Formula; Space group; System; Theory; Remark; Result
a free-standing (101) film of 6 cation layers cut from tetragonal (P42/nmc) Hf0.5Zr0.5O2; -; indexed on a 3.6 × 3.6 × 5.2 Å cell, Hf and Zr in alternate planes, with 2 H2O taken up on each face, doped with 1 Ti for Hf per 45 Å² cell, dopants in the second cation layer at the face with the higher vacuum level before doping; PBEsol on r2SCAN+rVV10 geometries; not checked against measurements; solution energy (taking up rutile TiO2 and giving off monoclinic HfO2) 0.000 eV per Ti
*Ir(CH2CHCH2)3 → *Ir(CH2CHCH2)2(CH2CCH2) + *H on NH*-precovered Ir(111), 5.6 NH* nm⁻²; -; in-plane cell area 1.61 nm²; harmonic transition-state theory on r2SCAN+rVV10//rev-vdW-DF2; "the same calculation in rev-vdW-DF2 missed its lab check on clean surfaces' barriers; the layer has a lower arrangement that the search missed; the search may have missed a lower arrangement of the layer; may be too fast, as any rise to the separated fragments isn't counted"; "log10 of the forward rate constant in s⁻¹ (200 °C) 5.6; log10 of the forward rate constant in s⁻¹ (300 °C) 6.8; log10 of the forward rate constant in s⁻¹ (400 °C) 7.7"
gaseous Cr(OH)2; -; name: dihydroxochromium; G0W0@ωB97X-D3(BJ)//ωB97X-D3(BJ); not checked against measurements; "binding energy of occupied level 7 (counted from the highest, with levels of like energy grouped) 11.5 eV; binding energy of occupied level 8 (counted from the highest, with levels of like energy grouped) 11.9 eV; binding energy of occupied level 9 (counted from the highest, with levels of like energy grouped) 12.8 eV; binding energy of occupied level 10 (counted from the highest, with levels of like energy grouped) 15.7 eV; binding energy of occupied level 11 (counted from the highest, with levels of like energy grouped) 16.5 eV; binding energy of occupied level 12 (counted from the highest, with levels of like energy grouped) 16.8 eV"
reaction TaCp2* → Ta(Cp)* + (Cp)* on N-terminated ε-TaN(10-11); -; -; harmonic transition-state theory on RPBE//rev-vdW-DF2; only an estimate, as no saddle converged; "log10 of the forward rate constant in s⁻¹ (200 °C) 2.2; log10 of the forward rate constant in s⁻¹ (300 °C) 4.1; log10 of the forward rate constant in s⁻¹ (400 °C) 5.5; log10 of the backward rate constant in s⁻¹ (300 °C, per site at unit coverages) 0.2"
clean (10-10)-oriented GaN surface; -; "surface Ga atom (bonded to 3 N, and to O of the adsorbate; 0.1 Å below the adsorbate-free surface's top heavy atom; one of 2 alike) beside reacted H2O2 (split into HO2 (on Ga) and H (on N)), coverage 1.01 × 10¹⁴ cm⁻²"; r2SCAN+rVV10; other products may be lower; "shortest bond length Ga-N 1.84 Å; longest bond length Ga-N 1.94 Å; bond length Ga-O (to the adsorbate) 2.10 Å"
monoclinic ZrO2; P2_1/c; complex of Ta on the Zr site and an O monovacancy, O site (3 × Zr, 2.05–2.16 Å), q = -3; r²SCAN; -; Bader charge of Zr (one atom 4.9 Å from the defect's centre) 2.64 e
wz-CdS (P6_3mc) with 2.78% I substitution on the S sublattice, 5.5×10²⁰ cm⁻³; -; periodic impurity array (q = 0), undoped r2SCAN+rVV10 latt. params., w/o SOC; r²SCAN; the same calculation in HSE06 missed its lab check; "Fermi level above the valence band edge 2.600 eV; rise of the absorption edge 1.084 eV; optical effective mass of the electrons 0.377 m_e; unscreened plasma energy 1.42 eV"
Ge; -; complex of N on a lattice site and a Ge vacancy, at the measured lattice, charge 0, spin 1/2, about Cs symmetry, nucleus: Ge with 4 Ge at 2.45 to 2.47 Å, 2.47 Å from the atom with the most spin, mean of 2 alike; r2SCAN on HSE06 geometries; "probably depends on the cell's size; sensitive to the k-mesh; rough, as it's sensitive to the k-mesh; the isotropic part lacks core polarization"; "isotropic ⁷³Ge hyperfine coupling a -7.52 MHz; axial ⁷³Ge hyperfine coupling b (A∥ = a + 2b) -2.29 MHz"
an intermediate of the gas-phase protolysis Nb(OH)3Cl2 + H2O → Nb(OH)4Cl + HCl; -; singlet, whose only reacting bonds are the old H-O and the new Nb-O; ωB97M-V//ωB97X-D3(BJ); not checked against measurements; enthalpy at 298 K relative to the separated reactants -11.4 kJ/mol
alpha-Al2O3; R-3c; interstitial Ir atom, charge +2, spin 1/2, about Ci symmetry, nucleus: O with 4 Al at 1.88 to 2.08 Å and 1 Ir at 2.22 Å, 2.22 Å from the atom with the most spin, mean of 2 alike; HSE; -; "principal ¹⁷O hyperfine value (smallest in size) -89.5 MHz; principal ¹⁷O hyperfine value (middle in size) -90.0 MHz; principal ¹⁷O hyperfine value (largest in size) -167 MHz; core-polarization part of the isotropic ¹⁷O hyperfine coupling 20.3 MHz"
Ta in place of one Co atom 1.9 Å below the Co/Si-terminated CoSi2(110) surface; -; Ta relaxes off the site; rev-vdW-DF2; metastable, as the impurity lies lower away from the site; "height of Ta above the clean surface's top atoms -0.89 Å; displacement of Ta from the lattice site 1.04 Å; distance from Ta to the nearest Si 2.61 Å; Bader charge of Ta 0.85 e; largest displacement of a host atom 1.11 Å"
Cp adsorbed on Ni/Si-terminated NiSi(111) precovered with 10.4 O per nm²; -; in-plane cell area 1.16 nm²; rev-vdW-DF2; "this method missed its lab check on clean surfaces; the layer has a lower arrangement that the search missed; the search may have missed a lower arrangement of the layer; may include a further rebuilding of the surface"; "formation energy (against CH4(g) and H2(g)) 5.45 eV; change in adsorption energy from the clean surface (positive if weaker) 1.17 eV"
SiO2 on Si0.5Ge0.5(001) strained to Si; -; "O atom (bonded to 2 Si at 1.62 Å with an angle of 148°; 2.4 Å from the defect's centre; 5.5 Å into the amorphous SiO2 from the other interface) at an O vacancy (charge 0; 4.5 Å into the amorphous SiO2 from the interface) in a stack"; HSE; "one small model of the interface; the alloy is an ordered stand-in"; intrinsic-atomic-orbital (IAO) charge of O (ground state) -0.92 e
InAs; F-43m; under (111)[11-2] shear, all other stress components relaxed; r²SCAN; -; "true shear stress (at 1.4% shear strain) 0.31 GPa; true shear stress (at 3.5% shear strain) 0.74 GPa; true shear stress (at 7% shear strain) 1.39 GPa; true shear stress (at 10.5% shear strain) 1.95 GPa; true shear stress (at 14% shear strain) 2.42 GPa; true shear stress (at 17.5% shear strain) 2.80 GPa"
reaction CoCp(CO)2* → Co(cyclo[CCHCHCHCH])(CO)2* + H* on Co/Si-terminated CoSi(100) precovered with 5.1 I per nm²; -; in-plane cell area 1.56 nm²; rev-vdW-DF2; the barrier may be too high, as the path starts above the reactants' lowest state; "C-H distance in the transition state (breaking bond) 1.51 Å; magnitude of the transition state's imaginary frequency (rigid slab) 617 cm-1; net Bader charge on the adsorbate in the transition state -0.42 e; zero-point correction to the forward barrier -0.17 eV"
gas-phase silyl-transfer TS leading from the reactants NbBr5 and SiH2Cl2 to the products Nb(SiHCl2)Br4 and HBr; -; on the singlet surface; ωB97X-D3(BJ); -; "magnitude of the imaginary frequency 114 cm-1; total Hirshfeld charge on the first reactant's atoms 0.07 e"